DFT results

Calculations on the reaction Si2H6* + Br* → SiH3SiH2* + HBr* on Si-terminated C54-TiSi2(111) precovered with 8.8 Br per nm² (1.36 nm² cell) with harmonic transition-state theory on r2SCAN+rVV10//rev-vdW-DF2 (remark: the same calculation in rev-vdW-DF2 missed its lab check on clean surfaces' barriers; the surface itself rearranges; an adsorbed state may be short-lived; the layer rearranges into a higher form than its reference, and a lower one may exist; the layer has a lower arrangement that the search missed; the barrier may be too high, as the path starts above the reactants' lowest state; the layer rearranges into a lower form than its reference; the search may have missed a lower arrangement of the layer; may include a further rebuilding of the surface; the layer is metastable) yield a log10 of the backward rate constant in s⁻¹ (300 °C, per site at unit coverages) of 5.9.
Calculations on the Mo(110) surface reaction step Al(CH3)3(s) + MoOCl3(s) → Al(CH3)3Cl(s) + MoOCl2(s), with (s) denoting an adsorbed surface species with harmonic transition-state theory on r2SCAN+rVV10//rev-vdW-DF2 (remark: the same calculation in rev-vdW-DF2 missed its lab check on barriers; a pose with a barely broken bond is lower; only an estimate, as no saddle converged) yield a log10 of the backward rate constant in s⁻¹ (300 °C, per site at unit coverages) of 10.4.
With harmonic transition-state theory on RPBE//rev-vdW-DF2, we obtain for the surface reaction SiF2I_ads → SiFI_ads + F_ads on NiSi(111), Ni/Si termination (remark: the surface itself rearranges; an adsorbate has partly split) a log10 of the backward rate constant in s⁻¹ (300 °C, per site at unit coverages) of 2.1.
Calculations on the conversion of adsorbed MoO2Br2 and adsorbed SiCl3 into adsorbed MoO2Br and adsorbed SiBrCl3 on Si-terminated tetragonal MoSi2(112) with harmonic transition-state theory on optB88-vdW//rev-vdW-DF2 (remark: the same calculation in rev-vdW-DF2 missed its lab check on barriers; the surface itself rearranges; further bonds break past the saddle) yield a log10 of the backward rate constant in s⁻¹ (300 °C, per site at unit coverages) of 10.1.
With harmonic transition-state theory on RPBE//rev-vdW-DF2, we obtain for splitting of chemisorbed SiCl3CH3 into adsorbed SiCl2CH3 and a chlorine adatom on Si-terminated NiSi2(111) a log10 of the backward rate constant in s⁻¹ (300 °C, per site at unit coverages) of -3.0 and a log10 of the reaction probability per collision from the gas (300 °C) of -16.0.
Calculations on the reaction W(C2H4)Br4* → WBr4* + C2H4* on W(110) with harmonic transition-state theory on rev-vdW-DF2 (remark: this method missed its lab check on barriers; only an estimate, as no saddle converged; a reactant or product has no intact minimum) yield a log10 of the backward rate constant in s⁻¹ (300 °C, per site at unit coverages) of 2.7.
Calculations on the C–H activation step 1,3-CHD(ad) → c-CH2CHCHCHCHCH(ad) + H(ad) on ruthenium (10-11) (chd: 1,3-cyclohexadiene) with harmonic transition-state theory on rev-vdW-DF2 (remark: this method missed its lab check on barriers) yield a log10 of the backward rate constant in s⁻¹ (300 °C, per site at unit coverages) of 5.8 and a log10 of the reaction probability per collision from the gas (300 °C) of 0.0.
With harmonic transition-state theory on RPBE//rev-vdW-DF2, we obtain for cyclo[CH(SiI3)CHCHCHCH](ads) → C5H5(ads) + SiI3(ads) over Si-terminated TaSi2 (10-12) a log10 of the backward rate constant in s⁻¹ (300 °C, per site at unit coverages) of -0.6 and a log10 of the reaction probability per collision from the gas (300 °C) of -16.3.
Calculations on decomposition of adsorbed Rh(PF3)4 to adsorbed Rh(PF3)3 and adsorbed PF3 on the Rh(111) surface with harmonic transition-state theory on RPBE//rev-vdW-DF2 (remark: a bond is so stretched that an adsorbate may be little more than its pieces) yield a log10 of the backward rate constant in s⁻¹ (300 °C, per site at unit coverages) of -6.6.
Calculations on the reaction Al(C2H5)2(hfac)* → Al(C2H5)2* + hfac* on Al-terminated θ-CuAl2(001) (hfac: hexafluoroacetylacetonate) with harmonic transition-state theory on optB88-vdW//rev-vdW-DF2 (remark: the same calculation in rev-vdW-DF2 missed its lab check on barriers; the surface itself rearranges; the barrier may be too low, as DFT didn't follow the whole path; DFT didn't follow the whole path) yield a log10 of the backward rate constant in s⁻¹ (300 °C, per site at unit coverages) of 4.9.
Calculations on the reaction BBB* → B2* + B* on Si-terminated NbSi2(10-12) with harmonic transition-state theory on rev-vdW-DF2 (remark: this method missed its lab check on barriers; the saddle has no imaginary mode on a rigid slab; the surface itself rearranges) yield a log10 of the backward rate constant in s⁻¹ (300 °C, per site at unit coverages) of 8.7.
With harmonic transition-state theory on rev-vdW-DF2, we obtain for SiH2* dissociation to SiH* + H* at the (111) surface of iridium (remark: this method missed its lab check on barriers; no saddle was found on the path) a log10 of the backward rate constant in s⁻¹ (300 °C, per site at unit coverages) of 5.4.
With harmonic transition-state theory on r2SCAN+rVV10//rev-vdW-DF2, we obtain for the reaction SiCl2N(C(CH3)(NCH3))(CH3)* → SiClN(C(CH3)(NCH3))(CH3)* + Cl* on Sc/Si-terminated ScSi(010) (axes c < a < b) (remark: the same calculation in rev-vdW-DF2 missed its lab check on barriers; the program warned about an electronic state) a log10 of the backward rate constant in s⁻¹ (300 °C, per site at unit coverages) of 0.8.
Calculations on the surface reaction AlHI_ads → AlI_ads + H_ads on RhAl(110), Al/Rh termination with harmonic transition-state theory on optB88-vdW//rev-vdW-DF2 (remark: the same calculation in rev-vdW-DF2 missed its lab check on barriers) yield a log10 of the backward rate constant in s⁻¹ (300 °C, per site at unit coverages) of 12.0.
Calculations on the surface reaction CH3NCH2_ads → CH3NCH_ads + H_ads on CoAl(110), Al/Co termination with harmonic transition-state theory on r2SCAN+rVV10//rev-vdW-DF2 (remark: the same calculation in rev-vdW-DF2 missed its lab check on barriers; the slab's lower magnetic state isn't used) yield a log10 of the backward rate constant in s⁻¹ (300 °C, per site at unit coverages) of 7.0 and a log10 of the reaction probability per collision from the gas (300 °C) of 0.0.
Calculations on the reaction BC* → B* + C* on Al/Sc-terminated Al3Sc(111) with harmonic transition-state theory on rev-vdW-DF2 (remark: this method missed its lab check on barriers; the surface itself rearranges; an adsorbed atom has sunk below the surface) yield a log10 of the backward rate constant in s⁻¹ (300 °C, per site at unit coverages) of 6.0.
Calculations on the dissociation of MoO(NH3)* into MoO* and NH3* on Mo/N-terminated β-Mo2N(001) with harmonic transition-state theory on rev-vdW-DF2 (remark: this method missed its lab check on barriers; the program warned about an electronic state) yield a log10 of the backward rate constant in s⁻¹ (300 °C, per site at unit coverages) of 4.9.
With harmonic transition-state theory on RPBE//rev-vdW-DF2, we obtain for the AlH(CH3)2I* → AlH(CH3)2* + I* step on the Al-terminated γ-TiAl(110) slab (remark: only an estimate, as no saddle converged) a log10 of the backward rate constant in s⁻¹ (300 °C, per site at unit coverages) of 7.8.
Calculations on CH2C(CH)CH2* → CH2CCH2* + CH* on Si-terminated tetragonal WSi2(112) with harmonic transition-state theory on rev-vdW-DF2 (remark: this method missed its lab check on barriers; the surface itself rearranges; the barrier may be too low, as DFT didn't follow the whole path) yield a log10 of the backward rate constant in s⁻¹ (300 °C, per site at unit coverages) of 1.6.
Calculations on CHNH2* → NH2* + CH* on Co/Si-terminated CoSi(100) with harmonic transition-state theory on r2SCAN+rVV10//rev-vdW-DF2 (remark: the same calculation in rev-vdW-DF2 missed its lab check on barriers; the energy of spin polarization is rev-vdW-DF2's; the slab's lower magnetic state isn't used) yield a log10 of the backward rate constant in s⁻¹ (300 °C, per site at unit coverages) of -2.9.
With harmonic transition-state theory on r2SCAN+rVV10//rev-vdW-DF2, we obtain for the reaction SiI2N(C(CH3)(NCH3))(CH3)* → SiIN(C(CH3)(NCH3))(CH3)* + I* on Ni-terminated δ-Ni2Si(100) (axes b < a < c) (remark: the same calculation in rev-vdW-DF2 missed its lab check on barriers; an adsorbate has partly split) a log10 of the backward rate constant in s⁻¹ (300 °C, per site at unit coverages) of 1.1.